Simulation summary

compound & symmetry & system & theory & remark & E_form [eV] \\
\hline
HfZr2N3 & P-3m1 & neutral N vacancy (next to 6 Zr), 24-atom cell, from the pure elements & AM05 & doubtful: it includes the strain energy of another functional's geometry & 3.6 \\